Within GGA-PBEsol, RhTa5 (space group P4/mmm) is found to have a minimum optical phonon frequency ω_min at the Γ point (imaginary modes negative) of 73.34 cm^-1.
Within GGA-PBEsol, RbCO3 (space group R-3c) is found to have a minimum optical phonon frequency ω_min at the Γ point (imaginary modes negative) of 39.81 cm^-1.
SnAg2BaTe4 (space group I222) was studied in optB88-vdW, where its minimum optical phonon frequency ω_min at the Γ point (imaginary modes negative) equals 21.85 cm^-1.
ZnPd2CaSr (space group Imm2) was studied in r²SCAN, where its minimum optical phonon frequency ω_min at the Γ point (imaginary modes negative) equals 87.39 cm^-1.
Within PET-OMAD-S (machine-learned potential), Ag2SiSe3 (space group Cmc21) is found to have a minimum optical phonon frequency ω_min at the Γ point (imaginary modes negative) of 24.14 cm^-1.
ordered Cd0.25Zn0.75Se0.75Te0.25 (space group P3m1) (+1.5% uniaxial deformation along [11-20], cell otherwise fixed) was studied in SevenNet-0 (machine-learned potential), where its minimum optical phonon frequency ω_min at the Γ point (imaginary modes negative) equals 28.48 cm^-1.
ordered In0.25Ga0.75P0.5Sb0.5 (space group R3m) (+3% shear, axes [11-20] and [1-100]) was studied in GGA-PBEsol, where its minimum optical phonon frequency ω_min at the Γ point (imaginary modes negative) equals 27.61 cm^-1.
Within GGA-PBEsol, Ga2PN (space group P4/mmm) ((001) plane strained biaxially by -1.2%) is found to have a minimum optical phonon frequency ω_min at the Γ point (imaginary modes negative) of -230.2 cm^-1.